Calculated properties

Formula	Symmetry	Theory	Result
Na₂MoO₂F₄·H₂O	P2₁2₁2₁	r2SCAN+rVV10	conduction-band density-of-states effective mass 25 m_0; effective density of states in the conduction band at room temperature 3.1e+21 cm⁻³; CB1–CB2 separation 0.00 eV; hole eff. mass 19 m_0; in-plane hole mass 15 m_0; valence-band density-of-states effective mass 14 m_0
SrF₂	Pnma	r2SCAN	conduction-band density-of-states effective mass 0.50 m_0; effective density of states in the conduction band at room temperature 8.8e+18 cm⁻³; CB1–CB2 separation 0.69 eV; hole eff. mass 5.0 m_0; valence-band density-of-states effective mass 6.5 m_0; effective valence band density of states (300 K) 4.1e+20 cm⁻³
NaCl-type BaPo	-	r2SCAN+rVV10	conduction-band density-of-states effective mass 0.93 m_0; effective density of states in the conduction band at room temperature 2.3e+19 cm⁻³; CB1–CB2 separation 2.56 eV; hole eff. mass 0.58 m_0; valence-band density-of-states effective mass 1.4 m_0; effective valence band density of states (300 K) 4e+19 cm⁻³
CuKCs₂Cl₆	Fm3̄m	r2SCAN+rVV10	conduction-band density-of-states effective mass 8.4 m_0; effective density of states in the conduction band at room temperature 6.1e+20 cm⁻³; separation between the lowest conduction band and the next one of the same spin 0.00 eV; hole eff. mass 4.3 m_0; valence-band density-of-states effective mass 12 m_0; effective valence band density of states (300 K) 9.9e+20 cm⁻³